Calculated properties

r2SCAN run on ordered Si0.5Sn0.5 (Fmmm), +0.8% biaxial strain parallel to (010) finished: strain energy Es = 1.289 meV/atom, mean in-plane normal stress in the tension-positive convention = 0.906 GPa
MACE-MPA-0 (machine-learned potential) run on TaLaCa2O6 (R-3), +0.8% biaxial strain parallel to (0001) finished: strain energy Es = 1.667 meV/atom, mean in-plane normal stress in the tension-positive convention = 2.215 GPa
r2SCAN+rVV10 run on Ba2Cu3AgO4 (C2/m), +1% uniaxial strain along [010] finished: strain energy Es = 0.433 meV/atom, axial stress under uniaxial loading (tensile positive) = 0.833 GPa
SevenNet-0+D3(BJ) (machine-learned potential) run on zinc telluride (P6422), -1.2% biaxial strain parallel to (11-20) finished: strain energy Es = 1.652 meV/atom, mean in-plane normal stress in the tension-positive convention = -0.881 GPa
r2SCAN run on AgPS (Pnma), -2.4% biaxial strain parallel to (001) finished: strain energy Es = 6.553 meV/atom, mean in-plane normal stress in the tension-positive convention = -2.149 GPa
PBEsol run on thortveitite-type scandium pyrogermanate, -0.75% biaxial strain parallel to (100) finished: strain energy Es = 0.775 meV/atom, mean in-plane normal stress in the tension-positive convention = -1.336 GPa
r2SCAN run on aluminum monoxycarbide (R-3m), +2% biaxial strain parallel to (11-20) finished: strain energy Es = 10.42 meV/atom, mean in-plane normal stress in the tension-positive convention = 8.088 GPa
PET-OMAD-S (machine-learned potential) run on AlScBi2O6 (R3), +1.5% biaxial strain parallel to (0001) finished: strain energy Es = 5.192 meV/atom, mean in-plane normal stress in the tension-positive convention = 4.529 GPa